First-principles data

compound  symmetry  theory  remark  alloy formation enthalpy from the Ibam parent compounds Na<sub>2</sub>BeS<sub>2</sub> and Li<sub>2</sub>BeS<sub>2</sub> [meV per atom]
NaLiBeS<sub>2</sub>  Ima2, no. 46  HSE06 hybrid DFT  doubtful: it includes the strain energy of another functional's geometry  25.35